Calculated properties

## BeCd4Te5 (space group Imm2, no. 44), Vac_Te⁰ center (next to 1 Be), 30 atoms per supercell
r²SCAN+rVV10 results
calculated max. energy gap near E_F: 1.386 eV
calculated energy separation between the highest filled and lowest empty states: 1.386 eV

## Fe2Pt4Pd3 (space group C2/m, no. 12)
SevenNet-0 (machine-learned potential) results
remark: without LO-TO splitting
ω_max(Γ): 186 cm^-1

## Na2CrO4 (space group I-42m), (100) surface, 11.0 Å film
r²SCAN+rVV10 results
surface energy γ: 0.34 J/m²

## TaPd6Te (space group P4/mmm, no. 123), Pd_Te⁰ center, supercell size: 32 atoms, reference: pure elements
HSE results
remark: doubtful: it includes the strain energy of another functional's geometry
defect formation enthalpy ΔH_f: 0.52 eV

## Ba2MgGa3Al4 (space group P-4m2, no. 115), Vac_Al⁰ center (site 2 of 3), supercell size: 30 atoms, reference: pure elements
GGA-PBEsol results
defect formation enthalpy ΔH_f: 1.08 eV

## Sn2SiSe3S (space group Cm)
r²SCAN results
E_form: -0.45 eV/atom

## Hf2TiN (space group Immm, no. 71), (010) surface, 4.1-Å-thick slab
vdW-DF2 results
density of electronic states g(E) within roughly 0.2 eV on either side of the Fermi level: 0.570 states/eV per atom

## LaRhPdP2 (space group P4/nmm), (100) surface, 8.4 Å film
HSE results
remark: doubtful: it includes the strain energy of another functional's geometry
surface energy γ: 1.28 J/m²

## zircon-type YCrO4, (110) surface, 5.0-Å-thick slab
PBEsol+DMFT results
maximum dynamically screened moment of a d shell in the paramagnetic state: 0.984 μB
maximum instantaneous local moment of a d shell: 1.789 μB
quasiparticle mass renormalisation: 2.924

## Sc3Cu4Si4 (space group C2/m), Pb substituting for Si (3-fold site), 1 in 12
HSEsol results
density of electronic states g(E) within roughly 0.4 eV on either side of the Fermi level: 0.178 states/eV per atom

## Ag2Ga2Se3Po (space group C2, no. 5), As_Se center (site 1 of 2), 1 of 12 replaced
r²SCAN+D4 results
remark: doubtful
calculated max. energy gap near E_F: 0.335 eV

## Ta4B7P (space group Pmm2, no. 25), middle pair
HISS results
density of electronic states g(E) within roughly 0.4 eV on either side of the Fermi level: 0.286 states/eV per atom

## Ti4Ta2C5 (space group C2/m, no. 12)
r²SCAN results
a: 5.379 Å
b: 9.326 Å
unit-cell parameter c: 5.348 Å
density: 8.062 g/cm^3
mean nearest-neighbour distance: 2.089 Å
angle between the a and c axes of the conventional cell: 109.6 °

## BaIrPdIn2 (space group P4/nmm), neutral In vacancy (4-fold site), 30-atom cell, from the pure elements
HSE results
remark: doubtful: it includes the strain energy of another functional's geometry
defect formation enthalpy ΔH_f: 2.55 eV

## Mg2Sc3Hf (space group P4/mmm, no. 123)
SOGGA results
density of electronic states g(E) within roughly 0.4 eV on either side of the Fermi level: 1.107 states/eV per atom

## Cs2ScCoBr6 (space group P-3m1, no. 164), (10-10) surface, 19.7-Å-thick slab
r²SCAN results
electron affinity (EA): 2.40 eV